Calculated properties

## Rh_Co in CoSi(100) (Co/Si-terminated, site depth 0.1 Å)
rev-vdW-DF2 results
remark: this method missed its lab check on pure metals
E_seg (vs. equivalent site 4.3 Å deep, negative when this site is preferred): -0.69 eV